Simulation summary

Within PBEsol, orthorhombic AgCu2Al (space group No. 44) is found to have a D(E) averaged from about 0.4 eV below to about 0.4 eV above EF of 0.287 states/eV per atom.
Within LDA, trigonal TaWS4 (space group No. 164) (remark: doubtful) is found to have a D(E) averaged from about 0.4 eV below to about 0.4 eV above EF of 0.321 states/eV per atom.
orthorhombic WMo2VS8 (space group No. 44) (-1.2% equibiaxial strain in (010)) was studied in GFN1-xTB (tight binding) (remark: doubtful: it relaxed to a cell whose proportions differ from the given one's by over 8%), where its D(E) averaged from about 0.4 eV below to about 0.4 eV above EF equals 0.386 states/eV per atom, its strain energy per atom equals 2.470 meV atom⁻¹ and its average in-plane normal stress (+ tensile, − compressive) equals -2.107 GPa.
Within rSCAN, cubic cobalt chromite (space group No. 227) (remark: doubtful: a missing or small moment may come from starting with too little spin, or none) is found to have a D(E) averaged from about 0.4 eV below to about 0.4 eV above EF of 1.113 states/eV per atom.
monoclinic Zr6CN5 (space group No. 12) (+1% equibiaxial strain in (010)) was studied in PBE, where its D(E) averaged from about 0.4 eV below to about 0.4 eV above EF equals 0.304 states/eV per atom, its strain energy per atom equals 4.246 meV atom⁻¹ and its average in-plane normal stress (+ tensile, − compressive) equals 5.492 GPa.
Within PBEsol, cementite-type Pd3P (ε_[010] = -1.6%, uniaxial) is found to have a D(E) averaged from about 0.4 eV below to about 0.4 eV above EF of 0.382 states/eV per atom, a strain energy per atom of 1.638 meV atom⁻¹ and a uniaxial normal stress (compression negative) of -2.046 GPa.
Within PBEsol, Si3C (space group P3m1) (at 6 GPa) is found to have a D(E) averaged from about 0.4 eV below to about 0.4 eV above EF of 0.295 states/eV per atom.
Within PBEsol, orthorhombic CoFeNi6 (space group No. 65) is found to have a D(E) averaged from about 0.4 eV below to about 0.4 eV above EF of 1.153 states/eV per atom, a degree of spin polarisation around EF of -67.08 % and a largest single-site spin moment (m_max) of 2.791 μ_B.
TaPI (space group P3m1) was studied in LDA (remark: doubtful), where its D(E) averaged from about 0.4 eV below to about 0.4 eV above EF equals 0.512 states/eV per atom.
Within SCAN, spinel MgTi2O4 (under biaxial strain of -2.4% in the (001) plane, other dimensions fixed) is found to have a D(E) averaged from about 0.4 eV below to about 0.4 eV above EF of 0.544 states/eV per atom.
Within PBE+D3(BJ), Ta2WMoS8 (space group Pmm2) (+2.4% uniaxial strain along [100], other dimensions held) is found to have a D(E) averaged from about 0.4 eV below to about 0.4 eV above EF of 0.408 states/eV per atom, a strain energy per atom of 6.681 meV atom⁻¹ and a uniaxial normal stress (compression negative) of 4.944 GPa.
monoclinic Pt2Pd2GeSi (space group No. 8) (ε_[010] = +1.2%, uniaxial) was studied in PBEsol, where its D(E) averaged from about 0.4 eV below to about 0.4 eV above EF equals 0.335 states/eV per atom, its strain energy per atom equals 0.856 meV atom⁻¹ and its uniaxial normal stress (compression negative) equals 1.230 GPa.